| crystal | space group | case | functional | remark | result |
|---|---|---|---|---|---|
| CaZnP | C2/m | - | HSE06 hybrid DFT | - | lattice constant a 9.831 Å; lattice constant b 4.076 Å; lattice constant c 6.536 Å; density 3.524 g/cm³; mean distance to the nearest neighbour 2.619 Å; β of the conventional cell 100.9 ° |
| InVSc₂N | P4/mmm | neutral missing N atom (Va_{N}), supercell of 30 atoms | r2SCAN meta-GGA | - | density of states within about 0.4 eV of the Fermi level 0.525 states/eV per atom; spin polarisation near the Fermi level 11.57 %; net spin moment of the cell 15.72 μB; largest spin moment on one atom 2.056 μB |
| Pb₃MgS₄ | R3̄m | - | r2SCAN meta-GGA | - | calculated widest gap near the Fermi level 0.620 eV; calculated gap between filled and empty levels 0.620 eV |
| Ti₂Ge | P4/nmm | Zr at the Ti position (ZrTi) (5-fold site), 1-in-16 replacement | DFT (PBEsol) | - | lattice constant a 3.669 Å; lattice constant c 7.157 Å; mean distance from the doped site to its 5 nearest neighbours 2.709 Å; change in volume per atom 1.556 % |
| SnGeSe₂S₂ | P1 | - | r2SCAN+D3(BJ) | doubtful | mean electron mass 0.68 electron masses |
| Al₂Ga₅P₅As₂ | Cm | - | DFT-LDA | - | calculated widest gap near the Fermi level 1.327 eV; calculated gap between filled and empty levels 1.327 eV |
| TiV₂O₅ | Cmcm | - | r2SCAN meta-GGA | - | largest spin moment on one atom 1.579 μB |
| FeMn₂Ge(110) surface | F4̄3m | thickness t = 4.0 Å | LDA+SOC | - | work function 4.60 eV |
| SnCu₂Au₂Sb(100) surface | I4mm | thickness t = 6.2 Å | DFT (PBEsol) | - | work function 4.59 eV |
| Rh₂CaSi₂(100) surface | I4/mmm | thickness t = 8.1 Å | r2SCAN meta-GGA | - | surface energy 1.78 J/m² |
| Sn₂CuNi | Pmma | Li at the Ni position (LiNi), 1-in-8 replacement | r2SCAN meta-GGA | - | lattice constant a 5.053 Å; lattice constant b 4.046 Å; lattice constant c 7.040 Å; mean distance from the doped site to its 9 nearest neighbours 2.668 Å; change in volume per atom -0.041 % |
| YbMgSn | P31m | In substituting for Sn (next to 3 Mg and 6 Yb), 1 in 9 | r2SCAN+D3(BJ) | doubtful: it includes the strain energy of another functional's geometry | substitution energy 1.03 eV |